Computed values

| formula | symmetry | system | functional | remark | result |
|---|---|---|---|---|---|
| Al4 Br1 Cl1 I2 Te4 | P1 | - | PBEsol+D3(BJ) | - | hole mass (harmonic mean over directions) 0.771 m_e |
| Lu2S3 | R-3m | +2% biaxial strain in the (0001) plane | r2SCAN+rVV10 | - | hole mass (harmonic mean over directions) 0.859 m_e |
| C6 F1 I2 N3 O6 | C2 | - | r2SCAN+D3(BJ) | - | hole mass (harmonic mean over directions) 4.038 m_e |
| C5RuSe5 | C2/c | at 4 GPa | LDA | - | hole mass (harmonic mean over directions) 1.009 m_e |
| Rb2AuRhF6 | Fm-3m | on the lattice of Rb2AgRhF6 | PBEsol | doubtful | hole mass (harmonic mean over directions) 4.036 m_e |
| LaZnNb2O7Cl | P4/mmm | - | PBEsol | doubtful | hole mass (harmonic mean over directions) 0.969 m_e |
| Cd2 Hf1 O6 Ti1 | R3 | [0001] axis strained uniaxially by -1.5% | PBEsol | doubtful | hole mass (harmonic mean over directions) 1.359 m_e |
| wolframite InNbO4 | - | [010] axis strained uniaxially by +1% | r2SCAN | doubtful | hole mass (harmonic mean over directions) 2.011 m_e |
| Sr2BiI | Imma | - | r2SCAN | - | hole mass (harmonic mean over directions) 0.272 m_e; energy relative to the R-3m order 32.59 meV/atom |
| C12H10CuN12 | P-1 | +1.5% biaxial strain in the (001) plane, other dimensions held | rVV10 | doubtful | hole mass (harmonic mean over directions) 3.792 m_e |
| Ge7S2SeTe4 | R3m | +1.6% biaxial strain in the (0001) plane | vdW-DF-C09 | - | hole mass (harmonic mean over directions) 0.290 m_e |
| C6H14S5 | C2 | pressure: 3 GPa | HLE16 | - | hole mass (harmonic mean over directions) 2.168 m_e |